Calculated properties

Ru2Al3 (I4/mmm, No. 139), Cd substituting for Ru (CdRu), 1/10 substitution
functional: HSE06 hybrid DFT
density of states within about 0.4 eV of the Fermi level: 0.176 states/eV per atom